Simulation summary

Crystal & Symmetry & Method & Remark & Average distance d$_{avg}$ from Ge to the 9 nearest atoms [Å] \\
\hline
GeMn$_2$Sc$_2$Si & #31 & r²SCAN & not the ground state & 2.726 \\
GeNi$_2$Pd$_2$Sn & #2 & r²SCAN & - & 2.549 \\